{"compound": "Al2O3/4H-SiC(0001) interface", "system": "O atom (bonded to 1 Si at 1.70 Å and 2 Al at 1.90 to 1.96 Å; 2.7 Å from the defect's centre; 0.8 Å into the amorphous Al2O3 from the interface at the Si face (0001) of 4H-SiC) at interstitial H (charge -1; 2.8 Å into the amorphous Al2O3 from the interface at the Si face (0001) of 4H-SiC) in a stack", "method": "PBEsol ΔSCF on HSE06 geometries", "remark": "atoms' shifts narrowly missed their lab check; one small model of the interface; includes a wider rearrangement of the stack; atoms move off their sites", "O 1s core-level shift (CLS) referenced to the same atom in the defect-free cell [eV]": 1.25, "initial-state contribution to the O 1s core-level shift relative to the same atom without the defect [eV]": 1.37, "ΔE_B^final(O 1s), screening term only, vs. the same atom without the defect [eV]": -0.12}